DFT results

| Formula | Symmetry | Case | Functional | Remark | Result |
|---|---|---|---|---|---|
| Ti4CrN5 | R-3m | neutral Cr vacancy, 40-atom cell | r2SCAN meta-GGA | - | DOS within ~0.4 eV of E_F 0.356 states/eV per atom; spin polarisation in the vicinity of the Fermi level -8.78 %; net spin magnetic moment per cell 6.026 μB; largest atomic spin magnetic moment 2.388 μB |
| HfTiMo2N2 | Pm | neutral Mo-on-Hf antisite, 24-atom cell | optB88-vdW | - | DOS within ~0.4 eV of E_F 0.540 states/eV per atom |
| Co2IrSc4 | No. 166 | neutral iridium antisite on the scandium site (IrSc) (11-fold site), 28-atom supercell | r2SCAN meta-GGA | - | DOS within ~0.4 eV of E_F 0.617 states/eV per atom |
| RhPd3 | Pm-3m | neutral C interstitial, 32-atom cell | SCAN+rVV10 | - | DOS within ~0.4 eV of E_F 1.477 states/eV per atom |
| Bi2PdNiZr2 | No. 25 | - | DFT-LDA | - | DOS within ~0.4 eV of E_F 0.731 states/eV per atom |
| SnZn3Pd4La4 | No. 6 | - | rev-vdW-DF2 | - | DOS within ~0.4 eV of E_F 0.568 states/eV per atom |
| Ag5Pd4 | No. 139 | - | DFT (PBEsol) | doubtful: the average over energy may be far from the value at the Fermi level itself, and can even change the other way | DOS within ~0.4 eV of E_F 0.591 states/eV per atom |
| RhTa | No. 11 | tungsten substituting for tantalum (WTa), substitution level 1/16 | r2SCAN meta-GGA | - | DOS within ~0.4 eV of E_F 0.668 states/eV per atom |
| Al3IrY2 | No. 194 | scandium substituting for yttrium (ScY), substitution level 1/12 | MS-B86bl | - | DOS within ~0.4 eV of E_F 0.520 states/eV per atom |
| Sn9Y2Sr | No. 123 | antimony substituting for tin (SbSn) (site 1 of 4), substitution level 1/18 | HSEsol | - | DOS within ~0.4 eV of E_F 0.430 states/eV per atom |
| Ni2W | No. 191 | neutral interstitial carbon (C_i), 36-atom supercell | HISS | doubtful | DOS within ~0.4 eV of E_F 0.419 states/eV per atom |
| TaHf2S5Te | No. 156 | niobium substituting for hafnium (NbHf) (6-fold site), substitution level 1/8 | rVV10 | - | DOS within ~0.4 eV of E_F 0.437 states/eV per atom |
| WCs2SBr5 | No. 107 | - | HSE06 hybrid DFT | - | DOS within ~0.4 eV of E_F 0.286 states/eV per atom |
| Al4Np | No. 74 | indium substituting for aluminum (InAl) (11-fold site), with 12.5% indium | mBEEF | not the ground state | DOS within ~0.4 eV of E_F 0.986 states/eV per atom; spin polarisation in the vicinity of the Fermi level 57.48 %; net spin magnetic moment per cell 8.022 μB; largest atomic spin magnetic moment 3.727 μB |
| MoTaN | No. 129 | gold substituting for molybdenum (AuMo), substitution level 1/8 | r2SCAN+SOC | - | DOS within ~0.4 eV of E_F 0.349 states/eV per atom |
| Zn2Pt2La | No. 139 | gallium substituting for zinc (GaZn), with 25% gallium | MS-PBEl | - | DOS within ~0.4 eV of E_F 0.489 states/eV per atom |